* gaseous Cd(OH)2⁺, doublet, cation of: dihydroxocadmium: ωB97X-D3(BJ) zero-point energy correction 0.636 eV, lowest harmonic wavenumber ν̃_min 96 cm-1, highest harmonic vibrational frequency 3847 cm-1
* MoO(NH3)Cl4* dissociation to MoOCl4* + NH3* on β-Mo2N(001) (Mo/N termination): harmonic transition-state theory on r2SCAN+rVV10//rev-vdW-DF2 (remark: the same calculation in rev-vdW-DF2 missed its lab check on barriers; only an estimate, as no saddle converged; further bonds break past the saddle) decadic logarithm of the forward rate coefficient in s⁻¹ at 200 °C 10.6, decadic logarithm of the forward rate coefficient in s⁻¹ at 300 °C 11.4, decadic logarithm of the forward rate coefficient in s⁻¹ at 400 °C 11.9
* a-InGaZnO4 (cooling rate 270 K/ps), metal with a share of the trapped electrons at an O vacancy (charge 0): r2SCAN ΔSCF (remark: not checked against measurements; a learned potential made the glass; some sites aren't minima in HSE06; some sites include a lasting rearrangement of the glass) In 3d XPS binding-energy shift from the element's average in the defect-free film (mean over the 7 sites 5-fold coordinated by O) -0.17 eV, Zn 2p binding energy minus its mean value in the defect-free film (averaged over 11 Zn sites) 0.18 eV, lowest shift in Zn 2p core-electron binding energy (ΔCEBE) among 11 zinc sites, measured from the zinc mean in the defect-free film -0.38 eV, Zn 2p core-level binding energy shift relative to the Zn average in the defect-free film (maximum over 11 sites where the atom is Zn) 0.93 eV, 1σ spread of the Zn 2p core-level binding-energy shift over 11 sites where that atom is Zn 0.41 eV
* gas-phase reaction SiCl2(CH3)2 → SiCl(CH2)(CH3) + HCl: ωB97M(2)//PBE0-D3(BJ) (remark: the same calculation in ωB97M-V missed its lab check on main-group barriers; the saddle lies below the separated products) transition-state enthalpy relative to reactants at 298 K, one step 329.3 kJ mol⁻¹
* one W atom on free-standing monolayer 1H-MoSe2 with two Se vacancies, one in each face and as close as they can be, where it lands, in a periodic sheet of 79 atoms: HSE06+rVV10 on r2SCAN+rVV10 geometries absolute HOMO level on the vacuum scale, atom side -5.21 eV, LUMO level, with the atom-side vacuum level as zero -4.10 eV
* bare α-Al2O3(0001), surface Al atom (bonded to 3 O, and to I of the adsorbate; 0.5 Å above the adsorbate-free surface's top heavy atom) beside reacted HI (split into I (on Al) and H (on O)), coverage 0.73 per nm²: r2SCAN ΔSCF on r2SCAN+rVV10 geometries (remark: its lab check passed, but had no case like this; other products may be lower) Al 2p3/2 core-level shift with respect to the substrate line -0.08 eV, initial-state contribution to the Al 2p3/2 core-level shift relative to the substrate peak -0.16 eV, final-state relaxation term in BE(Al 2p3/2) − BE(substrate Al 2p3/2) 0.08 eV
* W native oxide (a-WO3 model, OH coverage 4.1 nm⁻²) versus a-HfO2 (OH coverage 6.7 nm⁻²), initial uptake of tetrakis(dimethylamido)hafnium after the inhibitor trimethoxy(propyl)silane (100 Pa; a full layer wherever it stays), precursor partial pressure 10 Pa: transition-state theory on optB88-vdW//r2SCAN+rVV10 (no better than guessing on published processes) (remark: r2SCAN+rVV10 missed its lab check on sticking probabilities; first steps on ideal surfaces, not a film's selectivity; one patch of a glass that a learned potential made; the limits are for a further step that takes 1 s or no time; this approach missed its lab check on selectivity; uptake on oxidised W is rough) lower end of the estimated range of log10 of the oxidised W versus HfO2 uptake-rate ratio at 150 °C -1.0, upper limit of log10 of the uptake rate on oxidized W over that on HfO2 at 150 °C 9.3
* a free-standing (011) film of 8 cation layers cut from polar orthorhombic (Pca21) HfO2, polar axis c, with 1 × (NH2⁻ added on the positive face and H⁺ added on the negative face) per 37 Å² cell: r2SCAN on r2SCAN+rVV10 geometries (remark: not checked against measurements; rough, as the bare film leaves this phase) reaction energy relative to the bare film per pair of charges added to the surfaces, with uptake of NH3 (negative if favorable) -0.541 eV
* diamond cubic silicon (Fd-3m, #227), Co_{Si}, uncharged, spin magnetic moment 1 μB: DFT (PBEsol) (remark: rough, as its electronic state depends on the k-points) smallest eigenvalue of the on-site force-constant matrix of Co 12.7 eV/Å², on-site force constant of Co along the intermediate principal axis 12.7 eV/Å², on-site IFC of Co (stiffest axis) 15.7 eV/Å²
* anatase TiO2 (001) (bulk I41/amd, free-standing slab, 6 cation layers), (2×2) cell, 3 H2O(ads)/57 Å² on each side: r2SCAN+rVV10 (remark: not checked against measurements) layer-averaged cation Bader charge (cation layer 1 from the surface, mean of top and bottom) 2.34 e, layer-averaged cation Bader charge (cation layer 2 from the surface, mean of top and bottom) 2.36 e, layer-averaged cation Bader charge (cation layer 3 from the surface, mean of top and bottom) 2.36 e
* gas-phase reaction Zr(NMe2)3(NEtMe) → Zr(NMe2)2(NEtMe) + NMe2: a collision-limit estimate on ωB97M(2)//PBE0-D3(BJ) (remark: not checked against measurements) log10(k∞,max/s⁻¹) at 200 °C -21.2, log10(k∞,max/s⁻¹) at 300 °C -14.0, log10(k∞,max/s⁻¹) at 400 °C -8.9
* amorphous oxide with a metal composition of In:Ga:Zn = 2:3:1, Ga atom (bonded to 4 O; 3.25 Å from the defect) at interstitial H (charge -1; as H on metal; nearest metals Ga at 1.8 Å, In at 2.0 Å, Ga at 2.8 Å, Ga at 3.0 Å and Ga at 3.2 Å): HSE06 on r2SCAN geometries (remark: such values missed their lab check; a learned potential made the glass; usually not the lowest form at this charge) ⁷¹Ga QCC (C_Q) -12.2 MHz
* bare Ru(0001) versus methylated amorphous SiO2 (a model of SiOCH), with 2.8 Si-CH3 and 1.4 OH per nm², initial uptake of bis(ethylcyclopentadienyl)ruthenium after the inhibitor bis(dimethylamino)dimethylsilane (100 Pa; a layer with a one-molecule gap in each cell wherever it stays, which leaves SiOCH with none), precursor at 10 Pa: transition-state theory on r2SCAN+rVV10 (no better than guessing on published processes) (remark: this method missed its lab check on sticking probabilities; first steps on ideal surfaces, not a film's selectivity; one patch of a glass that a learned potential made; the slab may have a lower form; this approach missed its lab check on selectivity; uptake on Ru(0001) may be too high; uptake on SiOCH may be too high) log10 of the uptake selectivity for Ru(0001) over SiOCH (ratio of rates) at 250 °C 18.6, log10 of the uptake selectivity for Ru(0001) over SiOCH (ratio of rates) at 350 °C 15.6
* conversion of adsorbed CH2C(CH2)CHO and adsorbed oxygen into adsorbed CH2C(CH2)CO and adsorbed OH on Ru(0001): non-spin-polarized r2SCAN+rVV10//rev-vdW-DF2 (remark: the same calculation in rev-vdW-DF2 missed its lab check; these minima needn't be the lowest) intrinsic forward barrier from the minimum immediately before the transition state 1.222 eV, reverse Ea from the product-side minimum next to the TS 0.996 eV
* β-gallium(III) oxide (C2/m, #12), V_{O}-V_{O}, O sites: CN = 3 to Ga, d_avg = 1.91 Å, and CN = 3 to Ga, d_avg = 1.87 Å, M = 1 μB (q = +1), 0 μB (q = 0), metastable at q = 0: HISS (remark: one charge is never the lowest (negative U); this method missed its lab check) ε(1+/0) − Ev 3.99 eV, Ec − ε(1+/0) 1.40 eV
* rock salt magnesium oxide, N_{i}, defect charge of -1: r2SCAN + T-matrix (remark: not checked against measurements; the defect's scattering is probably a little low; a weak resonance can come from the cell's size; rough, as an atom is too loosely held to be harmonic) frequency of resonant phonon scattering 2.8 THz
* pristine m-WO3(001), ordered monolayer of the thiol C2H6S (R-SH → RS* + H*, R = ethyl, H* on a surface anion), packing density 3.69 molecules/nm², 2 per supercell: r2SCAN+rVV10 on rev-vdW-DF2 geometries (remark: not checked against measurements; protons moved, so the layer isn't quite the equation's product) reaction energy per molecule relative to the uncoated surface and gas-phase molecules (negative = favorable) -1.19 eV
* the gas-phase reaction RhCp(CO)(thf) → RhCp(thf) + CO, thf: tetrahydrofuran: a collision-limit estimate on ωB97M-V//PBE0-D3(BJ) (remark: not checked against measurements; unsure, as CCSD(T) disagrees) log10(k∞,max/s⁻¹) at 200 °C -1.9, log10(k∞,max/s⁻¹) at 300 °C 1.7, log10(k∞,max/s⁻¹) at 400 °C 4.2
* α-cristobalite SiO2 (101) with silanol number αOH = 4.9 nm⁻² (single silanols), O atom (in C6H20Hf2N3O3; bonded to H and Hf; accepting an H bond from O) of the adsorbed product of the step Hf-O-H* + Hf(NMe2)4 → Hf-O-Hf(NMe2)3* + HNMe2 (earlier: HfCl4 binds at O-H and loses Cl as HCl, then H2O replaces the grafted group's Cl with OH, releasing HCl (three times)), coverage 0.61 × 10¹⁴ cm⁻²: r2SCAN ΔSCF on r2SCAN+rVV10 geometries (remark: not checked against measurements; the product may have lower forms) O 1s binding energy shift relative to O bonded to 2 H in gas-phase H2O -1.98 eV, O 1s XPS shift due to initial-state effects, relative to O with 2 bonded H neighbors in H2O vapor 0.60 eV, screening contribution to the O 1s binding energy shift with respect to O bound to 2 H atoms in gaseous H2O -2.58 eV
* Al(C2H5)F(a) → Al(C2H5)(a) + F(a) on the Al-terminated (100) face of RuAl: RPBE//rev-vdW-DF2 (remark: this method puts whole depositions too far uphill) ΔE_rxn (species adsorbed separately) 0.56 eV
* one Na atom on free-standing graphene with a single C vacancy under 2% biaxial tensile strain: r2SCAN+rVV10 (remark: this method missed its lab check) depth of the deepest binding site below the free-atom energy (positive if bound) 2.27 eV, adsorption energy at the most stable site relative to bulk Na, negative if more stable than the bulk -1.14 eV
* a shorted capacitor of wurtzite Al0.67Sc0.33N (0001) between Pt(111) electrodes, 8 cation planes thick, ordered alloy with zigzag chains of the rarer cation, fcc Pt strained to fit the film, abrupt single-domain model, with Al in place of all the outermost cations at its top interface: RPBE on r2SCAN+rVV10 geometries (remark: not checked against measurements; such voltages were far off in lab checks, mostly with the wrong sign) built-in voltage Vbi (top minus bottom electron barrier, D = 0) -0.03 V
* H transfer to the surface, SiHOC(CH3)(CHC(CH3)(O))* → SiOC(CH3)(CHC(CH3)(O))* + H*, on Ni/Si-terminated NiSi(111): harmonic transition-state theory on rev-vdW-DF2 (remark: this method missed its lab check on barriers; the saddle has no imaginary mode on a rigid slab; the saddle is mainly another motion than the bond's breaking) decadic logarithm of the forward rate coefficient in s⁻¹ at 200 °C 6.8, decadic logarithm of the forward rate coefficient in s⁻¹ at 300 °C 7.6, decadic logarithm of the forward rate coefficient in s⁻¹ at 400 °C 8.2
* adsorbed C2H6 on hydroxylated bixbyite-type Y2O3(111), 3.1 bridging OH/nm², molecular adsorption, coverage 0.52 nm⁻²: r2SCAN+rVV10 (remark: not checked against measurements) energy of adsorption, negative when adsorption is favorable -0.41 eV
* the gas-phase reaction Co(CO)2(NO)(thf) → Co(CO)2(NO) + THF, thf: tetrahydrofuran: r2SCAN-D4//PBE0-D3(BJ) (remark: this method missed its lab check; the program warned about an electronic state) BDE_298 82.2 kJ mol⁻¹
* amorphous Si4O5N2, reaction Si-N + HF → Si-F + H-N of one molecule with one Si-N bond, at one 1.62 Å bond picked for a low transition state, with the attacked Si bonded to 3 N and 1 O, and the leaving N to 2 Si at an angle of 142° to the bond: r2SCAN+rVV10 (remark: a learned potential made the glass; the highest of 3 saddles; rough, as the saddle's unstable mode wasn't resolved; the attacked bond doesn't fully break; a higher saddle may lie on the way) zero-point energy correction to the transition-state energy relative to the free gas and the empty glass -0.01 eV
* fcc Cu Σ3(111)[1-10] symmetrical tilt grain boundary with Si solute, solute concentration at the boundary of 1 atom/0.66 nm²: DFT (PBEsol) (remark: only its sign in r2SCAN was checked against measurements) Rice-Wang change in work of separation per solute atom, solute at its most stable site on either fracture surface (negative if embrittling) -0.38 eV
* gas-phase ligand exchange between TiBr4 and Si2H6 to form TiHBr3 and SiH3SiH2Br: transition-state theory with Eckart tunneling on r2SCAN-D4//ωB97X-D3(BJ) (remark: not checked against measurements) log10 k_HPL at 100 °C (k in cm³/molecule/s) -29.9, log10 k_HPL at 200 °C (k in cm³/molecule/s) -26.5, log10 k_HPL at 300 °C (k in cm³/molecule/s) -24.2, log10 k_HPL at 400 °C (k in cm³/molecule/s) -22.6
* a-Al2O3 between two TiN(001) contacts, O atom (bonded to 3 Al at 1.74 to 1.82 Å; 3.9 Å into the amorphous Al2O3 from the electrode's outer plane) in a stack: r2SCAN meta-GGA (remark: one small model of the interface; the stack has a lower, rebuilt form) q_Bader(O) in the ground state -1.73 e, electron gain on the core-hole atom in bands within about 1 eV of the Fermi level 0.00
* p(2×1)-O/Mo(110) (0.5 ML, threefold hollow), Cl atom (bonded to Hf, and to Mo of the surface) of intact adsorbed HfCl4, coverage 0.89 × 10¹⁴ cm⁻²: r2SCAN ΔSCF on r2SCAN+rVV10 geometries (remark: its lab check passed, but had no case like this; at best metastable, as a reacted form is lower) Cl 2p3/2 core-level binding energy (CLBE, Fermi-level reference, aligned to one measured peak) 198.97 eV
* gas-phase dissociative ionization e⁻ + CoMe(CO)2 → Co(CO)2 + CH3⁺ + 2 e⁻: B2GP-PLYP-D3(BJ)//ωB97X-D3(BJ) (remark: not checked against measurements; the double hybrid and the other functionals disagree; spin-contaminated) thermochemical onset at 0 K 10.70 eV
* isolated neutral Lu–Tl atom pair, lowest-energy state found, with respect to the isolated atoms: scalar-relativistic LDA (remark: not checked against measurements; lacks spin-orbit coupling, which matters here) interaction energy at a separation of 1.2 Å 129.6 eV, interaction energy at a separation of 1.3 Å 85.34 eV, interaction energy at a separation of 1.4 Å 56.71 eV, interaction energy at a separation of 1.5 Å 37.68 eV, interaction energy at a separation of 1.6 Å 24.99 eV, interaction energy at a separation of 1.8 Å 10.58 eV